{"formula": "monoclinic hafnia", "sg": "P21/c", "case": "O-site C, O sublattice position coordinated by 3 Hf atoms, mean separation 2.08 Å, total spin magnetization 0 μB (charge state +4), 1 μB (charge state +3), metastable state of the +3 defect", "xc": "HSE06", "remark": "it has rearranged away from the named sites; the host also self-traps holes; such energies were too low in their lab check", "photon energy of vertical emission on hole capture at charge +3, if radiative [eV]": 1.46, "vertical photoionisation energy for hole release from charge state +4 [eV]": 4.12}
{"formula": "tetragonal hafnium silicate (HfSiO4)", "sg": "I41/amd", "case": "Si-site vacancy, spin state with total moment 1 μB for defect charge -1 and 2 μB for defect charge -2, metastable form of the defect at charge -1", "xc": "r2SCAN", "remark": "may be a broken-symmetry spin state; one charge is never the lowest (negative U); the spin is unsure; such energies were too low in their lab check", "photon energy of vertical emission on electron capture at charge -1, if radiative [eV]": 3.59, "vertical optical ionization energy, electron to the conduction band, initial charge state -2 [eV]": 5.49, "photon energy of vertical emission on hole capture at charge -2, if radiative [eV]": 0.50, "vertical photoionisation energy for hole release from charge state -1 [eV]": 2.40}